Relaxed structures from a DFT study of Ta on Si's site at the C core of the Frank partial of vacancy type in SiC (P63mc)

They can include metastable forms and reference structures, such as a clean host or a free molecule. Learned potentials proposed many of the starting structures, and made any amorphous part.

The defect in the dipole's cell (C360Si359Ta, net moment 1 μB), relaxed in r2SCAN:
720
Lattice="15.9459 -19.0004 0.0069 16.0182 19.0004 0.1043 0 0 12.3107" pbc="T T T"
Si 21.262 -10.873 0.046
C 15.936 -9.072 0.032
C 14.196 -6.489 0.049
C 21.251 -8.987 0.054
Si 19.472 -8.428 0.05
C 19.48 -6.541 0.072
Si 15.981 -5.928 0.067
Si 21.235 -5.861 0.075
C 16.03 -4.058 0.102
C 21.252 -3.996 0.094
C 10.712 -3.72 0.062
Si 17.793 -3.436 0.109
Si 12.548 -3.337 0.099
C 17.87 -1.563 0.148
Si 21.356 -0.913 0.15
C 9.001 2.906 0.114
Si 10.741 3.764 0.147
Si 21.247 3.988 0.146
Si 16.03 4.056 0.15
C 10.696 5.62 0.114
Si 7.12 5.771 0.068
C 21.275 5.848 0.106
C 16.01 5.93 0.122
Si 12.461 6.382 0.116
Si 17.77 6.57 0.114
C 7.126 7.672 0.065
C 12.471 8.259 0.096
C 17.768 8.462 0.091
Si 10.663 8.69 0.086
Si 15.992 9.078 0.09
C 10.664 10.57 0.065
C 12.683 -1.509 0.181
Si 10.968 -0.866 0.218
Si 16.129 -0.934 0.157
C 16.119 0.931 0.189
Si 14.382 1.55 0.201
Si 19.536 1.551 0.22
C 14.292 3.41 0.158
C 19.491 3.421 0.154
C 11.004 0.924 0.279
C 21.273 0.916 0.302
Si 9.162 1.048 0.318
Ta 6.534 0.343 1.137
C 25.257 0.461 1.346
C 8.001 -3.352 1.411
C 2.625 -2.913 1.449
Si 4.456 -2.308 1.429
C 4.443 -0.384 1.371
Si 0.787 0.324 1.429
C 16.784 -16.751 1.475
C 18.618 -14.193 1.528
C 13.233 -14.038 1.503
Si 15.032 -13.488 1.517
C 15.042 -11.569 1.545
C 9.731 -11.103 1.519
Si 13.286 -10.824 1.538
C 7.945 -8.395 1.502
Si 11.515 -8.152 1.539
C 6.164 -5.688 1.48
Si 7.973 -5.249 1.465
Si 24.227 -1.102 1.539
C 30.89 -0.306 1.54
Si 27.185 0.531 1.48
C 6.375 2.481 1.531
Si 2.666 2.883 1.48
Si 20.402 -13.495 1.559
C 20.4 -11.571 1.579
Si 18.606 -10.988 1.566
C 18.597 -9.09 1.583
C 13.267 -8.932 1.555
C 23.925 -8.738 1.602
Si 16.829 -8.454 1.578
Si 22.118 -8.298 1.598
C 16.844 -6.565 1.603
C 22.117 -6.431 1.611
C 11.521 -6.271 1.556
Si 18.609 -5.933 1.614
Si 13.34 -5.833 1.589
Si 23.866 -5.707 1.601
C 18.645 -4.061 1.641
C 13.397 -3.984 1.634
C 23.843 -3.887 1.598
Si 15.18 -3.417 1.646
Si 20.395 -3.402 1.641
Si 9.814 -3.028 1.601
Si 25.497 -2.974 1.593
C 29.109 -2.932 1.568
C 27.365 2.52 1.564
Si 29.187 3.026 1.578
Si 8.054 3.381 1.631
Si 23.876 3.798 1.577
C 8.046 5.267 1.621
C 23.932 5.644 1.589
Si 25.753 6 1.602
Si 9.785 6.12 1.645
Si 20.414 6.505 1.643
C 9.801 7.998 1.628
Si 7.983 8.386 1.608
C 15.124 8.423 1.634
C 20.417 8.387 1.622
Si 23.993 8.717 1.609
Si 13.331 8.945 1.631
Si 18.655 9.074 1.625
C 13.32 10.844 1.608
C 18.641 10.972 1.607
Si 11.512 11.303 1.603
Si 22.201 11.405 1.604
Si 16.857 11.631 1.605
C 11.496 13.218 1.59
C 16.839 13.552 1.584
Si 13.218 14.09 1.582
Si 18.636 14.168 1.579
Si 14.971 16.755 1.556
C 15.271 -1.552 1.693
C 20.488 -1.542 1.682
Si 13.542 -0.915 1.715
Si 18.729 -0.936 1.691
C 13.551 0.928 1.745
C 18.692 0.928 1.748
Si 16.954 1.562 1.726
C 11.677 3.326 1.699
C 16.894 3.439 1.692
C 22.091 3.358 1.689
Si 13.409 3.992 1.692
Si 18.64 4.055 1.688
C 13.372 5.844 1.661
C 18.64 5.93 1.657
Si 15.126 6.537 1.657
C 9.922 -1.188 1.774
Si 11.807 1.51 1.789
Si 22.165 1.514 1.88
C 8.705 -0.129 2.07
C 7.315 -0.692 2.687
Si 24.477 1.275 2.832
Si 7.181 -2.589 2.93
Si 3.555 0.299 2.922
C 14.04 -16.692 3.008
Si 15.874 -16.097 3.019
Si 12.382 -13.299 3.046
Si 8.848 -7.861 3.042
C 8.835 -5.965 3.023
Si 5.307 -4.966 3.013
C 5.339 -3.028 2.979
C 1.706 -0.324 2.965
C 28.058 -0.27 3.042
C 3.592 2.245 3.01
C 15.914 -14.171 3.052
Si 17.712 -13.551 3.069
C 17.717 -11.632 3.098
C 12.384 -11.386 3.072
Si 15.942 -10.968 3.09
Si 21.262 -10.872 3.128
Si 10.637 -10.574 3.061
C 15.935 -9.072 3.11
C 21.251 -8.986 3.132
C 10.602 -8.684 3.071
Si 14.178 -8.367 3.101
Si 19.472 -8.428 3.128
Si 24.799 -8.034 3.143
C 14.196 -6.489 3.126
C 19.48 -6.541 3.149
C 24.8 -6.164 3.14
Si 15.981 -5.928 3.144
Si 10.661 -5.579 3.094
Si 26.522 -5.265 3.136
C 10.707 -3.713 3.14
Si 22.99 -3.314 3.136
C 26.492 -3.335 3.129
Si 28.158 -2.332 3.102
C 23.154 -1.418 3.11
Si 29.959 0.356 3.076
Si 5.4 2.971 3.057
C 24.697 3.092 3.095
Si 26.543 3.323 3.113
C 5.373 4.917 3.103
C 26.601 5.245 3.137
Si 23.073 6.326 3.14
C 7.126 7.672 3.147
C 23.076 8.199 3.147
C 10.664 10.57 3.145
C 21.302 10.839 3.145
C 15.974 10.98 3.148
Si 14.175 11.554 3.144
Si 19.536 11.579 3.143
C 14.147 13.495 3.124
C 19.523 13.496 3.123
Si 15.928 14.187 3.12
C 15.901 16.116 3.099
Si 17.726 16.749 3.087
Si 21.235 -5.861 3.153
C 16.03 -4.058 3.179
C 21.252 -3.996 3.172
Si 17.793 -3.436 3.186
Si 12.546 -3.339 3.175
C 17.869 -1.563 3.225
Si 16.128 -0.934 3.233
Si 21.357 -0.913 3.227
C 8.987 2.879 3.191
C 14.291 3.41 3.235
C 19.491 3.421 3.232
Si 10.734 3.755 3.226
Si 21.247 3.988 3.223
Si 16.03 4.056 3.227
C 10.691 5.613 3.192
Si 7.118 5.771 3.151
C 21.275 5.848 3.184
C 16.009 5.93 3.199
Si 12.459 6.379 3.195
Si 17.77 6.57 3.192
C 12.469 8.257 3.174
C 17.768 8.462 3.169
Si 10.662 8.69 3.165
Si 21.32 8.95 3.157
Si 15.992 9.078 3.169
C 12.676 -1.511 3.252
Si 10.961 -0.875 3.294
C 16.118 0.931 3.263
Si 14.38 1.551 3.273
Si 19.537 1.551 3.297
C 11.021 0.914 3.351
C 21.274 0.916 3.38
Si 9.204 1.032 3.457
Si 6.308 0.235 4.32
C 4.474 -0.363 4.438
C 25.257 0.461 4.424
Si 7.972 -5.25 4.55
C 8 -3.355 4.502
C 2.625 -2.906 4.527
Si 4.453 -2.317 4.503
Si 0.782 0.324 4.509
C 16.782 -16.751 4.553
C 18.616 -14.194 4.606
C 13.233 -14.038 4.581
Si 15.031 -13.488 4.594
Si 20.399 -13.494 4.641
C 15.042 -11.569 4.623
C 9.73 -11.103 4.597
Si 18.605 -10.988 4.645
Si 13.286 -10.824 4.615
C 13.267 -8.932 4.632
C 7.945 -8.395 4.581
Si 11.515 -8.152 4.616
C 11.522 -6.27 4.632
C 6.164 -5.688 4.558
C 29.109 -2.933 4.646
Si 24.226 -1.102 4.617
C 30.888 -0.306 4.62
Si 27.184 0.531 4.558
C 6.341 2.3 4.57
C 27.365 2.52 4.642
Si 2.664 2.881 4.554
Si 14.971 16.755 4.635
C 20.398 -11.571 4.662
C 18.597 -9.09 4.661
C 23.925 -8.739 4.681
Si 16.829 -8.454 4.655
Si 22.118 -8.299 4.676
C 16.844 -6.565 4.68
C 22.118 -6.432 4.689
Si 18.609 -5.934 4.691
Si 13.34 -5.834 4.666
Si 23.866 -5.707 4.679
C 18.646 -4.061 4.718
C 13.398 -3.984 4.709
C 23.843 -3.887 4.676
Si 15.181 -3.418 4.722
Si 20.395 -3.402 4.719
Si 9.814 -3.021 4.684
Si 25.497 -2.974 4.671
Si 29.187 3.026 4.656
Si 8.037 3.316 4.71
Si 23.876 3.798 4.655
C 8.029 5.227 4.698
C 23.932 5.644 4.667
C 13.371 5.842 4.738
C 18.64 5.93 4.735
Si 25.753 6 4.68
Si 9.778 6.104 4.723
Si 15.125 6.536 4.735
Si 20.414 6.505 4.721
C 9.797 7.988 4.706
Si 7.983 8.384 4.687
C 15.123 8.423 4.712
C 20.416 8.387 4.7
Si 23.993 8.717 4.687
Si 13.33 8.944 4.709
Si 18.654 9.074 4.704
C 13.32 10.843 4.687
C 18.64 10.972 4.686
Si 11.512 11.303 4.681
Si 22.201 11.405 4.682
Si 16.858 11.632 4.683
C 11.496 13.217 4.668
C 16.84 13.554 4.663
Si 13.218 14.09 4.66
Si 18.637 14.169 4.656
C 15.271 -1.553 4.768
C 20.489 -1.542 4.759
Si 13.542 -0.916 4.789
Si 18.73 -0.936 4.767
C 13.558 0.926 4.821
C 18.692 0.928 4.824
Si 16.954 1.562 4.802
C 11.676 3.321 4.775
C 16.894 3.438 4.769
C 22.091 3.358 4.767
Si 13.408 3.99 4.768
Si 18.64 4.054 4.766
C 9.935 -1.183 4.866
Si 11.816 1.505 4.867
Si 22.165 1.514 4.958
C 8.753 -0.067 5.112
C 7.273 -0.559 5.678
Si 24.477 1.275 5.91
Si 7.179 -2.522 5.981
C 1.713 -0.325 6.039
Si 3.556 0.305 6.007
C 14.04 -16.692 6.086
Si 15.873 -16.097 6.097
C 15.913 -14.172 6.13
Si 17.711 -13.554 6.147
Si 12.382 -13.299 6.124
C 12.384 -11.386 6.149
Si 10.637 -10.574 6.139
C 10.602 -8.684 6.148
Si 8.849 -7.861 6.121
C 8.837 -5.965 6.101
Si 5.313 -4.956 6.089
C 5.345 -3.01 6.052
C 28.057 -0.27 6.12
C 3.584 2.238 6.088
Si 5.398 2.916 6.119
C 17.716 -11.634 6.176
Si 15.942 -10.968 6.168
Si 21.264 -10.876 6.206
C 15.936 -9.073 6.187
C 21.253 -8.989 6.211
Si 14.179 -8.367 6.178
Si 19.473 -8.43 6.206
Si 24.8 -8.035 6.22
C 14.198 -6.489 6.202
C 19.481 -6.542 6.227
C 24.8 -6.165 6.217
Si 15.982 -5.929 6.221
Si 21.235 -5.861 6.231
Si 10.664 -5.579 6.171
Si 26.522 -5.265 6.214
C 21.252 -3.996 6.25
C 10.711 -3.714 6.216
Si 22.99 -3.314 6.214
C 26.492 -3.335 6.207
Si 28.158 -2.332 6.18
C 23.153 -1.418 6.188
Si 29.958 0.356 6.155
C 24.697 3.092 6.172
Si 26.543 3.323 6.191
C 5.381 4.88 6.166
C 26.601 5.245 6.215
Si 7.117 5.753 6.226
Si 23.073 6.325 6.217
C 7.126 7.661 6.223
C 23.075 8.199 6.224
C 17.768 8.462 6.247
Si 10.66 8.685 6.242
Si 21.32 8.951 6.235
Si 15.992 9.078 6.247
C 10.664 10.567 6.222
C 21.303 10.84 6.224
C 15.974 10.981 6.226
Si 14.175 11.554 6.221
Si 19.538 11.582 6.221
C 14.147 13.495 6.202
C 19.528 13.503 6.2
Si 15.929 14.188 6.198
C 15.902 16.117 6.177
Si 17.726 16.749 6.167
C 16.031 -4.059 6.255
Si 17.794 -3.436 6.263
Si 12.55 -3.339 6.252
C 17.872 -1.563 6.301
C 12.688 -1.513 6.331
Si 16.132 -0.935 6.308
Si 21.356 -0.913 6.305
C 16.121 0.93 6.34
C 8.986 2.867 6.274
C 14.292 3.41 6.311
C 19.49 3.421 6.309
Si 10.733 3.748 6.303
Si 21.247 3.988 6.301
Si 16.031 4.056 6.304
C 10.689 5.607 6.27
C 21.275 5.848 6.262
C 16.01 5.929 6.277
Si 12.458 6.377 6.273
Si 17.77 6.57 6.27
C 12.468 8.255 6.252
Si 10.976 -0.873 6.374
C 11.039 0.917 6.433
Si 14.385 1.55 6.35
Si 19.536 1.551 6.374
C 21.273 0.916 6.457
Si 9.22 1.025 6.539
Si 6.346 0.232 7.376
C 4.49 -0.359 7.509
C 25.256 0.461 7.502
C 16.782 -16.753 7.631
C 6.168 -5.681 7.634
Si 7.974 -5.235 7.618
C 8.003 -3.326 7.561
C 2.629 -2.903 7.604
Si 4.458 -2.31 7.581
Si 0.787 0.324 7.588
Si 27.184 0.531 7.636
C 6.347 2.288 7.648
Si 2.663 2.878 7.635
C 18.618 -14.199 7.683
C 13.232 -14.038 7.658
Si 15.031 -13.488 7.672
Si 20.406 -13.515 7.713
C 15.042 -11.57 7.701
C 20.401 -11.584 7.735
C 9.73 -11.103 7.674
Si 18.607 -10.993 7.721
Si 13.286 -10.824 7.693
C 18.598 -9.093 7.738
C 13.268 -8.933 7.71
Si 16.83 -8.455 7.733
C 7.944 -8.396 7.657
Si 11.516 -8.153 7.693
C 11.525 -6.272 7.708
Si 13.342 -5.835 7.743
Si 25.497 -2.974 7.748
C 29.109 -2.932 7.724
Si 24.226 -1.102 7.695
C 30.891 -0.306 7.697
C 27.365 2.52 7.72
Si 29.187 3.026 7.734
Si 23.876 3.798 7.733
C 23.932 5.644 7.744
C 11.497 13.217 7.746
C 16.842 13.555 7.74
Si 13.218 14.09 7.738
Si 18.64 14.172 7.735
Si 14.972 16.755 7.713
C 23.925 -8.742 7.758
Si 22.119 -8.299 7.753
C 16.844 -6.566 7.758
C 22.118 -6.432 7.766
Si 18.609 -5.934 7.769
Si 23.866 -5.707 7.757
C 18.645 -4.061 7.796
C 13.402 -3.986 7.785
C 23.843 -3.887 7.754
Si 15.185 -3.418 7.799
Si 20.395 -3.402 7.797
Si 9.822 -3.019 7.758
C 15.281 -1.554 7.844
C 20.488 -1.542 7.837
Si 18.728 -0.936 7.846
Si 8.037 3.311 7.788
C 16.893 3.438 7.847
C 22.091 3.358 7.844
Si 13.41 3.991 7.846
Si 18.639 4.054 7.844
C 8.029 5.222 7.776
C 13.372 5.842 7.816
C 18.64 5.93 7.812
Si 25.753 6 7.758
Si 9.777 6.101 7.801
Si 15.125 6.537 7.812
Si 20.414 6.505 7.799
C 9.797 7.985 7.783
Si 7.982 8.38 7.762
C 15.123 8.423 7.789
C 20.416 8.387 7.778
Si 23.993 8.716 7.764
Si 13.33 8.943 7.786
Si 18.655 9.075 7.781
C 13.32 10.843 7.764
C 18.642 10.974 7.763
Si 11.512 11.302 7.758
Si 22.203 11.408 7.759
Si 16.859 11.633 7.76
C 9.955 -1.185 7.943
Si 13.556 -0.917 7.865
C 13.569 0.926 7.899
C 18.692 0.928 7.903
Si 11.831 1.507 7.944
Si 16.954 1.561 7.881
C 11.678 3.322 7.853
Si 22.165 1.513 8.036
C 8.764 -0.081 8.178
C 7.293 -0.571 8.737
Si 24.477 1.275 8.988
C 5.352 -3.009 9.128
Si 7.189 -2.523 9.058
C 1.719 -0.325 9.117
Si 3.568 0.302 9.085
C 14.04 -16.692 9.163
Si 15.874 -16.097 9.175
C 15.913 -14.172 9.207
Si 17.712 -13.554 9.224
Si 12.382 -13.299 9.202
C 12.384 -11.386 9.227
Si 15.942 -10.968 9.245
Si 10.638 -10.574 9.216
C 10.603 -8.684 9.225
Si 8.85 -7.861 9.194
C 8.84 -5.965 9.17
Si 10.667 -5.583 9.245
Si 5.317 -4.954 9.166
C 28.057 -0.27 9.197
Si 29.958 0.356 9.232
C 3.588 2.235 9.168
Si 5.404 2.905 9.201
C 5.384 4.873 9.246
Si 17.73 16.75 9.246
C 17.716 -11.634 9.253
Si 21.264 -10.876 9.279
C 15.936 -9.073 9.265
C 21.253 -8.989 9.286
Si 14.179 -8.367 9.256
Si 19.473 -8.43 9.283
Si 24.8 -8.035 9.297
C 14.197 -6.489 9.281
C 19.48 -6.542 9.305
C 24.8 -6.165 9.295
Si 15.982 -5.929 9.3
Si 21.235 -5.861 9.308
Si 26.522 -5.265 9.291
C 16.03 -4.058 9.335
C 21.252 -3.996 9.327
C 10.72 -3.721 9.287
Si 17.793 -3.436 9.341
Si 12.557 -3.341 9.327
Si 22.99 -3.314 9.292
C 26.492 -3.335 9.284
Si 28.158 -2.332 9.257
C 23.153 -1.418 9.266
C 24.697 3.092 9.25
Si 26.543 3.323 9.268
C 26.601 5.245 9.292
C 10.689 5.607 9.347
Si 7.117 5.755 9.301
C 21.274 5.848 9.339
Si 23.073 6.326 9.295
Si 17.77 6.57 9.348
C 7.126 7.662 9.299
C 23.076 8.199 9.302
C 12.468 8.255 9.329
C 17.768 8.462 9.324
Si 10.661 8.686 9.319
Si 21.321 8.952 9.312
Si 15.992 9.078 9.324
C 10.664 10.567 9.299
C 21.304 10.842 9.3
C 15.975 10.981 9.303
Si 14.176 11.554 9.298
Si 19.539 11.584 9.298
C 14.148 13.495 9.279
C 19.531 13.504 9.278
Si 15.93 14.188 9.276
C 15.904 16.118 9.255
C 17.871 -1.563 9.381
C 12.708 -1.517 9.403
Si 11.006 -0.876 9.441
Si 16.13 -0.935 9.389
Si 21.356 -0.913 9.383
C 16.121 0.93 9.422
Si 14.384 1.549 9.433
C 8.988 2.863 9.353
C 14.292 3.409 9.39
C 19.49 3.421 9.387
Si 10.735 3.749 9.382
Si 21.247 3.988 9.379
Si 16.031 4.056 9.382
C 16.01 5.929 9.354
Si 12.459 6.377 9.35
C 11.053 0.915 9.505
C 21.272 0.916 9.535
Si 19.536 1.551 9.452
Si 9.239 1.02 9.596
Si 6.364 0.203 10.46
C 8.021 -3.354 10.628
C 4.502 -0.367 10.588
C 25.257 0.461 10.579
C 16.784 -16.751 10.708
C 13.233 -14.038 10.736
Si 15.031 -13.488 10.75
C 7.946 -8.394 10.734
C 6.17 -5.683 10.712
Si 7.98 -5.247 10.691
C 2.632 -2.903 10.683
Si 4.463 -2.314 10.659
Si 0.786 0.324 10.664
Si 27.184 0.531 10.713
C 6.359 2.289 10.75
Si 2.667 2.879 10.715
C 18.618 -14.196 10.759
Si 20.401 -13.501 10.784
C 15.042 -11.57 10.778
C 20.399 -11.575 10.808
C 9.731 -11.102 10.752
Si 18.606 -10.989 10.797
Si 13.286 -10.824 10.77
C 18.597 -9.091 10.816
C 13.267 -8.932 10.788
C 23.925 -8.74 10.834
Si 16.829 -8.454 10.811
Si 22.118 -8.299 10.83
Si 11.516 -8.153 10.771
C 16.844 -6.565 10.836
C 22.118 -6.432 10.844
C 11.523 -6.271 10.787
Si 18.609 -5.933 10.846
Si 13.34 -5.834 10.822
Si 23.866 -5.707 10.834
C 23.843 -3.887 10.831
Si 9.837 -3.032 10.826
Si 25.497 -2.974 10.826
C 29.109 -2.932 10.801
Si 24.226 -1.102 10.772
C 30.89 -0.305 10.772
C 27.365 2.52 10.797
Si 29.187 3.026 10.811
Si 23.876 3.798 10.81
C 23.932 5.644 10.822
Si 25.753 6 10.835
Si 7.983 8.384 10.838
Si 23.994 8.717 10.842
C 13.32 10.844 10.841
C 18.642 10.974 10.84
Si 11.512 11.303 10.835
Si 22.203 11.408 10.837
Si 16.859 11.633 10.838
C 11.497 13.217 10.823
C 16.842 13.555 10.818
Si 13.218 14.09 10.815
Si 18.641 14.172 10.813
Si 14.972 16.756 10.79
C 18.645 -4.061 10.874
C 13.399 -3.984 10.867
Si 15.182 -3.417 10.879
Si 20.395 -3.402 10.875
C 15.275 -1.553 10.927
C 20.488 -1.542 10.916
Si 18.729 -0.936 10.925
Si 8.043 3.325 10.868
C 11.68 3.324 10.931
C 16.893 3.438 10.925
C 22.091 3.358 10.922
Si 13.411 3.991 10.924
Si 18.639 4.054 10.922
C 8.03 5.233 10.852
C 13.373 5.843 10.893
C 18.64 5.93 10.89
Si 9.78 6.106 10.878
Si 15.126 6.537 10.889
Si 20.414 6.506 10.876
C 9.798 7.989 10.861
C 15.124 8.423 10.867
C 20.417 8.387 10.855
Si 13.331 8.944 10.863
Si 18.655 9.075 10.858
C 10 -1.203 10.992
Si 13.547 -0.917 10.95
C 13.559 0.926 10.983
C 18.692 0.928 10.981
Si 11.818 1.508 11.03
Si 16.954 1.562 10.96
Si 22.165 1.514 11.113
C 8.82 -0.138 11.205
C 7.419 -0.657 11.739
Si 7.203 -2.558 12.119
Si 24.477 1.275 12.065
C 14.041 -16.691 12.241
Si 5.316 -4.955 12.245
C 5.355 -3.01 12.207
C 1.711 -0.323 12.188
Si 3.574 0.298 12.172
C 3.595 2.245 12.248
Si 15.875 -16.097 12.252
C 15.914 -14.171 12.285
Si 17.713 -13.552 12.301
Si 12.382 -13.299 12.279
C 17.717 -11.632 12.33
C 12.384 -11.386 12.305
Si 15.942 -10.968 12.322
Si 10.638 -10.574 12.294
C 10.602 -8.684 12.304
Si 14.178 -8.367 12.334
Si 8.849 -7.861 12.274
C 8.837 -5.966 12.253
Si 10.664 -5.582 12.326
Si 28.158 -2.332 12.335
C 23.153 -1.418 12.344
C 28.058 -0.27 12.275
Si 29.959 0.356 12.309
Si 5.403 2.962 12.28
C 24.697 3.092 12.328
Si 26.543 3.323 12.346
C 5.376 4.911 12.316
C 15.903 16.117 12.332
Si 17.729 16.751 12.324
Si 24.799 -8.034 12.375
C 24.8 -6.164 12.372
Si 26.522 -5.264 12.368
Si 22.99 -3.314 12.369
C 26.492 -3.335 12.362
C 26.601 5.245 12.37
Si 23.073 6.326 12.373
C 23.076 8.199 12.379
Si 21.321 8.951 12.389
C 21.304 10.84 12.377
C 15.974 10.981 12.38
Si 14.175 11.554 12.376
Si 19.539 11.583 12.376
C 14.147 13.495 12.357
C 19.53 13.503 12.355
Si 15.929 14.188 12.353
